First-principles data

When [Y(C5H7O2)(OH)(H2O)5]⁺(aq) (square antiprismatic, singlet, ligand bound by 2 carbonyl O; ligand, in any protonation state: acetylacetonate) is calculated with ωB97M-V/SMD//B3LYP-D4 with no outer waters, the IAO partial charge of Y is 1.36 e, the intrinsic atomic orbital charge on the acetylacetonate ligand is -0.51 e, the mean IAO partial charge on the H₂O ligands is 0.15 e, the IAO charge on the hydroxide ligand is -0.61 e and the most positive H atomic charge (IAO) is 0.429 e.

We ran ωB97M-V/SMD//B3LYP-D4 with no outer waters on [YBr(H2O)7]²⁺ dissolved in water (square antiprismatic, spin multiplicity 1) and found that its IAO partial charge of Y is 1.38 e, its Br ligand charge (IAO) is -0.61 e, its mean IAO partial charge on the H₂O ligands is 0.18 e and its most positive H atomic charge (IAO) is 0.437 e.